hydrogen at a coherent Σ3 (111)[1-10] twin boundary in face-centered cubic rhodium (interstitial segregant, 5.33 atoms/nm² of boundary) was studied in r2SCAN (remark: the solute's site lies off the boundary plane), where its shortest H-Rh distance equals 1.94 Å, its Bader charge of the H solute equals -0.11 e and its expansion normal to the boundary, relative to the clean one equals 0.08 Å.
Within PBEsol on r²SCAN geometries, an extra Mg atom in organosilicate glass (SiCOH) with one methyl group to three Si (charge: +2, configurational average over supercells) (remark: not checked against measurements; the glass is a bond-switching model) is found to have a barrier to migrate 10 Å from its lowest site of 1.65 eV.
the gas-phase reaction SnCl3(NHMe) → SnCl3 + NHMe was studied in a collision-limit estimate on PBE0-D3(BJ) (remark: not checked against measurements), where its log10 of an upper bound on the high-pressure rate constant in s⁻¹ (200 °C) equals -9.1, its log10 of an upper bound on the high-pressure rate constant in s⁻¹ (300 °C) equals -4.3 and its log10 of an upper bound on the high-pressure rate constant in s⁻¹ (400 °C) equals -0.8.
Within LAK on r²SCAN geometries, an O atom (bonded to 4 In at 2.10 to 2.38 Å) in amorphous form of In2O3 (quenched sample no. 4, free of defects) (remark: such values missed their lab check; a learned potential made the glass) is found to have a quadrupole coupling C_Q of ¹⁷O of -1.32 MHz.
Within LAK on r²SCAN geometries, an In atom (neighbours O at 2.08, 2.08, 2.09, 2.15 and 2.35 Å; nearest metal Zn at 3.10 Å; 4.42 Å from the defect) at an O vacancy (charge +1; the missing O was bonded to 4 In; nearest metals In at 1.9 Å, In at 2.1 Å, In at 2.5 Å, Zn at 2.9 Å and In at 2.9 Å) in amorphous In-Zn oxide (In:Zn = 1:2) (remark: a learned potential made the glass; it may ionize in a larger cell; this form is never the stable one in HSE06) is found to have a net s spin on the atom (in its PAW sphere) of 0.001 electrons, a net p spin on the atom (in its PAW sphere) of 0.000 electrons and a net d spin on the atom (in its PAW sphere) of 0.000 electrons.
the gallium silicate model compound Si(OH)3-OGa(OH)2(H2O) undergoing Si–O cleavage by HF2⁻ in aqueous medium (microsolvated by 3 extra waters, 1 mol/L etchant, associative route, not the most favorable path found) was studied in r²SCAN-D4/SMD//B3LYP-D4 (remark: this method missed its lab check; the metal has fewer neighbors than in many solids, so may react far more easily than its film; the metal may hold too few waters; forms with a further bridge, which can be much lower, were left out), where its Gibbs energy barrier at 25 °C (largest rise from the reactants or any minimum reached first) equals 49.5 kJ/mol.
Within r²SCAN + T-matrix, Mg on B's site in BN (space group F-43m) (charge +1, 2 unpaired electrons) (remark: not checked against measurements; the defect's scattering is probably a little low; a weak resonance can come from the cell's size; leaves out scattering by the defect's spin or reorientation; rough, as its spin state depends on the k-points; sensitive to a small gap between the defect's levels) is found to have a resonant phonon-scattering frequency of 8.5 THz.
Within ωB97X-D3(BJ), gaseous CF3C≡CF⁻ (doublet, anion of: tetrafluoropropyne) is found to have a lowest Hirshfeld spin population on one C atom of 0.05 and a highest Hirshfeld spin population on one C atom of 0.53.